First-principles data

Compound, Symmetry, Theory, Result
tetragonal Fe4NiPt5, "P4/mmm, tetragonal", DFT-r2SCAN, μ0M 1.31 T; spin polarisation P(EF) -64 %
rhombohedral ScPuSe2, "R-3m, rhombohedral", DFT-r2SCAN, μ0M 0.72 T; spin polarisation P(EF) 48 %
cubic Cs2NiFe(CN)6, "Fm-3m, cubic", DFT-r2SCAN, μ0M 0.088 T
trigonal NaAgRuF6, "P-31c, trigonal", DFT-r2SCAN, μ0M 0.18 T
Ag3GeO4, P-43n, DFT-r2SCAN, μ0M 0.11 T; spin polarisation P(EF) -79 %
rhombohedral K4AtO6, "R-3c, rhombohedral", DFT-r2SCAN, μ0M 0.057 T; spin polarisation P(EF) -100 %
tetragonal Ti10CoSnSb4, "I422, tetragonal", DFT-r2SCAN, μ0M 0.068 T; spin polarisation P(EF) -13 %
cubic WFe22B6, "F-43m, cubic", DFT-r2SCAN, μ0M 2.00 T; spin polarisation P(EF) -31 %
trigonal NaYPuBr6, "P-31c, trigonal", r2SCAN+U, μ0M 0.23 T
monoclinic FePd6Au3, "P21/m, monoclinic", DFT-r2SCAN, μ0M 0.36 T; spin polarisation P(EF) -47 %
tetragonal Sr2Sc2Sb2S, "I4/mmm, tetragonal", r2SCAN+rVV10, μ0M 0.084 T; spin polarisation P(EF) 58 %
monoclinic Y2Co3Ru3B4, "P2/m, monoclinic", DFT-r2SCAN, μ0M 0.080 T; spin polarisation P(EF) -7 %
ScHfCo2, P4/mmm, DFT-r2SCAN, μ0M 0.21 T; spin polarisation P(EF) 62 %
cubic K2LiEuI6, "Fm-3m, cubic", r2SCAN+rVV10, μ0M 0.17 T; spin polarisation P(EF) 73 %
monoclinic V3Cr7, "C2/m, monoclinic", DFT-r2SCAN, μ0M 0.17 T; spin polarisation P(EF) -63 %
orthorhombic FeCo7, "Immm, orthorhombic", DFT-r2SCAN, μ0M 2.14 T; spin polarisation P(EF) -67 %